compound; space group; system; method; remark; principal ²⁵Mg hyperfine value (smallest in size) [MHz]; principal ²⁵Mg hyperfine value (middle in size) [MHz]; principal ²⁵Mg hyperfine value (largest in size) [MHz]
zinc-blende GaAs; F-43m; Mg on Ga's site next to interstitial H, charge -1, spin 1/2, about Cs symmetry, nucleus: Mg with 1 H at 2.08 Å and 4 As at 2.53 to 2.58 Å, part of the defect, 2.08 Å from the atom with the most spin; hybrid DFT (HSE06); "this charge is never the stable one; not fully relaxed; the isotropic part lacks core polarization"; -2.80; -2.84; -3.79
HfO2; Pca21; Mg on Hf's site, charge -1, spin 1/2, about C1 symmetry, nucleus: Mg with 6 O at 2.10 to 2.22 Å, part of the defect, 2.11 Å from the atom with the most spin; hybrid DFT (HSE06); "this charge is never the stable one; the electron may be partly the host's own; the isotropic part lacks core polarization"; 2.14; 2.89; 2.90
α-aluminum(III) oxide; R-3c; Mg–Zn defect pair (Mg_Al–Zn_Al), charge -1, spin 1/2, about C1 symmetry, nucleus: Mg with 6 O at 1.93 to 2.09 Å, part of the defect, 1.98 Å from the atom with the most spin; hybrid DFT (HSE06); "HSE06, which gave the structure, may spread the hole too far; the isotropic part lacks core polarization"; 1.47; 2.61; 2.65
wurtzite AlN; P63mc; Ca on Al's site next to Mg on Al's site, charge +1, spin 3/2, about Cs symmetry, nucleus: Mg with 4 N at 1.98 to 2.11 Å, part of the defect, 2.11 Å from the atom with the most spin; hybrid DFT (HSE06); "a state with opposed spins is lower; the ground state is unsure; the isotropic part lacks core polarization"; 1.02; 1.88; 1.93
MgO; Fm-3m; Na on Mg's site next to Na on Mg's site, charge 0, spin 1, about D2h symmetry, nucleus: Mg with 6 O at 2.03 to 2.12 Å, 2.05 Å from the atom with the most spin, mean of 4 alike; hybrid DFT (HSE06); "HSE06, which gave the structure, may spread the hole too far; the isotropic part lacks core polarization"; 2.08; 2.86; 2.87